First-principles data

Calculations on cupromolybdite (Cu3Mo2O9) (gap: HSE06, wavelength: 248, thickness: 500) with r2SCAN+U with independent particles and HSE06's gap yield a spread of the onset of absorption between polarisations of 0.08 eV, an absorption coefficient at 248 nm of 24.34 per μm, a limiting solar efficiency of a film 500 nm thick of 0.9 %, an electronic permittivity by independent particles of 4.11 and a Abbe number of 21.1.
With r²SCAN, we obtain for tetragonal Mg2SnGeP4 (space group I-4) (remark: without LO-TO splitting) a highest zone-center phonon of 381 cm⁻¹.